Calculated properties

crystal & symmetry & case & functional & mean distance to the closest neighbouring atom [Å] & film thickness t from the outermost nuclear positions [Å] & minimum atomic pair distance r_min [Å] \\
\hline
MnP-type NiSi & Pnma & (001) surface, 5.6 Å film & GGA-PBE & 2.248 & 4.010 & 2.223 \\
AgMo & P2_1/m, #11 & (010) face, 6.1 Å film & GGA-PBEsol & 2.537 & 4.292 & 2.377 \\